DFT results

monoclinic CoRh(001) (#10), 18.9-Å-thick slab; DFT (r2SCAN); average DOS within approximately ±0.2 eV of the Fermi level 1.033 states/eV per atom; spin polarization P close to the Fermi level -46.86 %; maximum site-projected spin moment 2.134 μB
orthorhombic ordered Sn₀.₅Ge₀.₁₂₅Si₀.₃₇₅ (#38), V_Sn⁰ center (next to 2 Si and 2 Sn), 32-atom cell, μ_i = μ_i(pure element); vdW-DF-cx (remark: doubtful: it includes the strain energy of another functional's geometry); energy of formation 2.33 eV
tetragonal CuTbSb₂ (#129); DFT (r2SCAN) (remark: doubtful: it includes the strain energy of another functional's geometry); formation energy per atom -0.66 eV/atom
CaSnN2 (R-3m), (11-20) surface, 13.2 Å film; hybrid DFT (HSE06); electron affinity χ 2.90 eV
tetragonal PdMn₇N₂ (#123); AM05 (remark: doubtful); average DOS within approximately ±0.4 eV of the Fermi level 0.993 states/eV per atom; spin polarization P close to the Fermi level -18.54 %; maximum site-projected spin moment 3.134 μB
orthorhombic MgBaO₂ (#62); hybrid DFT (HSE06); computed band-gap energy 4.76 eV
monoclinic KRbSe₅ (#8), Hᵢ⁰ center, 28-atom host supercell; hybrid DFT (HSE06) (remark: doubtful: a missing or small moment may come from starting with too little spin, or none); computed occupied-unoccupied gap 0.000 eV
BaSr4Nb4O15 (P3m1); DFT (r2SCAN); atomic volume 13.6 Å^3/atom